formula	space group	system	method	result
triclinic PtBr2I2	P-1, No. 2	neutral I vacancy defect (Vac_I) (site 1 of 2), 30-atom host supercell	r²SCAN+D3(BJ)	calculated widest gap in the density of states around EF 0.263 eV; calculated E_LUMO − E_HOMO 0.199 eV
tetragonal Pd5HfSc4	P4/mmm, No. 123	-	HSEsol	electronic density of states near the Fermi level (within about 0.2 eV) 0.525 states/eV per atom
hP12-WB2	P63/mmc	Y substituting for W, 6.25% Y	r2SCAN meta-GGA	electronic density of states near the Fermi level (within about 0.4 eV) 0.251 states/eV per atom
tetragonal InAgZr2	P4/mmm, No. 123	Cd substitutional on Ag (Cd_Ag), substitution level 1/8	HSE06 hybrid DFT	electronic density of states near the Fermi level (within about 0.4 eV) 0.660 states/eV per atom
IrNi5	P-62m	(10-10) surface, 7.5 Å film	r2SCAN meta-GGA	electron work function 4.37 eV
MnMg2I6	-	two-dimensional crystal	DFT (PBEsol)	electron affinity (EA) 4.02 eV
Ruddlesden-Popper ZrBa2O4	I4/mmm, No. 139	Co substitutional on Zr (Co_Zr), substitution level 1/5	r2SCAN meta-GGA	a-axis length 4.154 Å; lattice parameter c 13.43 Å; average bond length at the dopant site (6 nearest neighbors) 2.002 Å; per-atom volume change ΔV/V0 -2.325 %
monoclinic Be4SbAsN6	Cm, No. 8	-	DFT (PBEsol)	bulk elastic modulus 183 GPa
tetragonal AlZn2Ag9	P4/mmm, No. 123	-	r2SCAN meta-GGA	a-axis length 4.046 Å; lattice parameter c 12.13 Å
KUO3	Pm-3m	Mo substituting for U, 1 in 7	DFT (PBEsol)	calculated widest gap in the density of states around EF 2.217 eV; calculated E_LUMO − E_HOMO 0.000 eV
orthorhombic Ga4Au3Ba2Ge	C222, No. 21	-	r²SCAN+SOC	electronic density of states near the Fermi level (within about 0.4 eV) 0.466 states/eV per atom
cubic MnCrVSi	F-43m, No. 216	-	PET-OMat-S (machine-learned potential)	bulk elastic modulus 194 GPa